Computed values

formula, space group, case, method, remark, result
dangling bond of Ge3≡Ge• type near the Ge(001)/SiO2 interface, -, "0.7 Å into the Ge from interface 1, total charge 0, reaction: Ge• + HCl → Ge-Cl + H", HISS, "one path at one site in one model; the released atom ends up bonded, not free; an end point may not be fully relaxed; the reactants have a lower arrangement; not checked against measurements", ΔE_IS vs. DB⁰ + HCl(g) 0.84 eV
alpha-aluminum(III) oxide, -, "Ru-on-Al substitution, charge +2, spin 3/2, about C3 symmetry, nucleus: O with 3 Al at 1.91 to 2.08 Å and 1 Ru at 1.96 Å, 1.96 Å from the atom with the most spin, mean of 3 alike", DD-PBE0 on HSE06 geometries, -, ¹⁷O hyperfine coupling (A_xx + A_yy + A_zz)/3 -2.02 MHz; uniaxial hyperfine constant b of the oxygen-17 nucleus (A∥ = a + 2b) 2.73 MHz; ¹⁷O quadrupole coupling constant -3.71 MHz; net spin within the atom's Voronoi cell 0.065 electrons
ordered Mg0.75Cd0.25Te, P-43m, "Bi-on-Mg substitution, an ordered alloy, in the growth that favours it most, with chemical potentials relative to the elements of 0 eV for Bi and -1.61 eV for Mg", r2SCAN+rVV10 with HSE06 band edges, an unsure finite-size correction; not checked against measurements, formation energy E_f of the defect with charge +3 for a Fermi level at the top of the valence band 0.28 eV
zinc-blende aluminium arsenide, F-43m, "Al on the As site, net spin 2 μB at charge +2 and 3 μB at charge +1", HISS + one-dimensional multiphonon theory with HSE06 coupling, "one charge is never the lowest (negative U); such values missed their lab check badly, and real capture can be far faster", "hole capture cross-section σ_p at room temperature via direct multiphonon emission, defect charge q = +1 before capture 8.8e-17 cm²"
clean RuO2(110) surface with an adsorbed Ni_4 cluster, -, "lowest form found, unreacted with the surface", DFT-PBEsol, the same calculation in r2SCAN+rVV10 missed its lab check; the program warned about an electronic state; the slab's magnetism may be an artefact, formation energy per atom with respect to bulk metal 1.08 eV; mean adsorption energy per atom relative to free atoms (positive = exothermic) 4.38 eV
the reaction SiH2I2* → SiH2I* + I* on Si-terminated IrSi(011) (axes b < a < c) precovered with 19.1 Ir per nm², -, 1.57 nm² cell, rev-vdW-DF2, this method missed its lab check on clean surfaces' barriers; the surface itself rearranges; the saddle is mainly another motion than the bond's breaking, transition-state energy relative to the gas-phase reactant -1.31 eV
reaction Co(iPr-dad)2* → Co(iPr-dad)* + iPr-dad* on Si-terminated CoSi2(111) precovered with 6.1 H per nm², -, "1.49 nm² cell, iPr-dad: 1,4-diisopropyl-1,4-diazabutadiene", optB88-vdW//rev-vdW-DF2, the same calculation in rev-vdW-DF2 missed its lab check on clean surfaces' barriers; a structure isn't fully relaxed; any barrier to entering the layer is left out, transition-state energy relative to the gas-phase reactant -0.49 eV
zinc-blende gallium monophosphide, -, "Mg-on-Ga substitution complexed with a vacant Ga site, in its lowest form at each charge", DD-r2SCAN, the pair may not be bound; not checked against measurements, "Ω_rel for q = -3 with E_F at the valence-band maximum -5.4 Å^3; relaxation volume in charge state -3 with the Fermi level at the conduction band minimum 3.1 Å^3; (dE_f/dε_∥)_min over orientations, (001) biaxial strain, tension positive, q = -3, E_F = E_VBM 5 meV/%; upper bound over defect orientations of the formation energy change per unit tensile biaxial strain in the (001) plane, charge -3, Fermi level at VBM 96 meV/%; dE_f/dε for uniaxial stress ∥ [110] (ε > 0 in tension, q = -3, E_F = E_VBM, min. over orientations) -7 meV/%; maximum strain derivative of the defect formation energy over orientations, uniaxial tension along [110], charge state -3, Fermi level at the VBM 102 meV/%"